{"compound": "WOCl₄(g) + 4/3 NH₃(g) = W(s) + 2/3 N₂(g) + 1/2 O₂(g) + 4 HCl(g)", "method": "RPBE//rev-vdW-DF2", "remark": "this method missed its lab check, putting depositions too far uphill", "electronic contribution to the reaction energy [eV]": 4.65, "ΔG_rxn (200 °C, each gas at 1 bar) [eV]": 2.44, "ΔG_rxn (300 °C, each gas at 1 bar) [eV]": 2.06, "ΔG_rxn (400 °C, each gas at 1 bar) [eV]": 1.68}